r2SCAN run on Pd7SnP2Te2 in I4/mmm finished: resistivity × MFP, worst axis = 261 ×10⁻¹⁶ Ω m²
r2SCAN run on orthorhombic GaRu3Ta2 in Cmmm finished: resistivity × MFP, worst axis = 58.2 ×10⁻¹⁶ Ω m²
r²SCAN+rVV10 run on monoclinic La4SiTe3 in P2/c finished: resistivity × MFP, worst axis = 37.6 ×10⁻¹⁶ Ω m²
r2SCAN run on tetragonal Ga4AuPt3Y2 in P-4m2 finished: resistivity × MFP, worst axis = 34.7 ×10⁻¹⁶ Ω m²
r2SCAN run on trigonal AlCo8Ta3 in P3m1 finished: resistivity × MFP, worst axis = 16.6 ×10⁻¹⁶ Ω m², current spin polarization = -11 %
r2SCAN run on tetragonal In6PtBa in P4/mmm finished: resistivity × MFP, worst axis = 40.1 ×10⁻¹⁶ Ω m²
r2SCAN run on tetragonal PtLa2CaSr in P4/mmm finished: resistivity × MFP, worst axis = 25.6 ×10⁻¹⁶ Ω m²
r2SCAN run on rhombohedral Pt3Li4Si in R32 finished: resistivity × MFP, worst axis = 26.8 ×10⁻¹⁶ Ω m²
r2SCAN run on IrPdPt2 in P4/mmm finished: resistivity × MFP, worst axis = 6.54 ×10⁻¹⁶ Ω m², current spin polarization = -9 %
r2SCAN run on tetragonal Ag2Mg9Sr in I41/amd finished: resistivity × MFP, worst axis = 29.6 ×10⁻¹⁶ Ω m²
r2SCAN run on tetragonal Y5GeS4 in I4/m finished: resistivity × MFP, worst axis = 18.2 ×10⁻¹⁶ Ω m²
r2SCAN run on CoIr in R-3m finished: resistivity × MFP, worst axis = 15.1 ×10⁻¹⁶ Ω m²
r2SCAN run on orthorhombic SnZn5Ba2 in Cmcm finished: resistivity × MFP, worst axis = 38.3 ×10⁻¹⁶ Ω m², current spin polarization = -1 %
r2SCAN run on tetragonal CuIrTi2 in P4/mmm finished: resistivity × MFP, worst axis = 12.3 ×10⁻¹⁶ Ω m²
r2SCAN run on orthorhombic Ni6MoTa in Pmm2 finished: resistivity × MFP, worst axis = 32.2 ×10⁻¹⁶ Ω m²
r2SCAN run on tetragonal PbAu3Pd4 in I4/mmm finished: resistivity × MFP, worst axis = 13.7 ×10⁻¹⁶ Ω m²
r2SCAN run on orthorhombic TiHf2MgN4 in Imma finished: resistivity × MFP, worst axis = 13.7 ×10⁻¹⁶ Ω m²
r²SCAN+rVV10 run on triclinic ReAg2CsBr8 in P-1 finished: resistivity × MFP, worst axis = 352 ×10⁻¹⁶ Ω m², current spin polarization = -4 %
r2SCAN run on Ni5CuSb2 in I4/mmm finished: resistivity × MFP, worst axis = 10.4 ×10⁻¹⁶ Ω m², current spin polarization = 51 %
r2SCAN run on monoclinic ZnCa2Ge in P21/m finished: resistivity × MFP, worst axis = 849 ×10⁻¹⁶ Ω m²
r2SCAN run on tetragonal Cu4Pd2Ca2P5 in I4/mmm finished: resistivity × MFP, worst axis = 23.1 ×10⁻¹⁶ Ω m²
r2SCAN run on tetragonal PdRh3Y2Ge4 in P-4m2 finished: resistivity × MFP, worst axis = 41.0 ×10⁻¹⁶ Ω m²
r2SCAN run on Zr5Ru in P4/mmm finished: resistivity × MFP, worst axis = 31.3 ×10⁻¹⁶ Ω m²
r2SCAN run on LaAu2Al4Si in P4/nmm finished: resistivity × MFP, worst axis = 38.1 ×10⁻¹⁶ Ω m²
r2SCAN run on YAu6In2 in C2/m finished: resistivity × MFP, worst axis = 19.6 ×10⁻¹⁶ Ω m²
r2SCAN run on tetragonal ZnNi15Co4 in P4/mmm finished: resistivity × MFP, worst axis = 14.2 ×10⁻¹⁶ Ω m², current spin polarization = 65 %
r2SCAN run on triclinic Ag13Pt2 in P-1 finished: resistivity × MFP, worst axis = 15.2 ×10⁻¹⁶ Ω m²
r2SCAN run on tetragonal AgRh5La8 in I-4 finished: resistivity × MFP, worst axis = 83.4 ×10⁻¹⁶ Ω m²
r2SCAN run on tetragonal AlRh2Mg in P4/mmm finished: resistivity × MFP, worst axis = 14.1 ×10⁻¹⁶ Ω m²
r2SCAN run on tetragonal CuIr5La8 in I-4 finished: resistivity × MFP, worst axis = 120 ×10⁻¹⁶ Ω m²
r²SCAN+rVV10 run on tetragonal InLaSr2O in P4/mmm finished: resistivity × MFP, worst axis = 312 ×10⁻¹⁶ Ω m²
r2SCAN run on orthorhombic Au5Cu2Si in Cmcm finished: resistivity × MFP, worst axis = 17.2 ×10⁻¹⁶ Ω m²